At the PBE+D3(BJ) level, MgF$_{2}$ (magnesium fluoride) (space group No. 166) shows a G$_{H}$ of 33.05 GPa, a Young's modulus (Voigt–Reuss–Hill average) of 80.61 GPa, a c$_{11}$ of 169.2 GPa, a c$_{12}$ of 41.55 GPa and a c$_{13}$ of 29.45 GPa. Measurements on MgF2 (P42/mnm) find a shear modulus of 54.7 GPa and a Young's modulus of 115 GPa.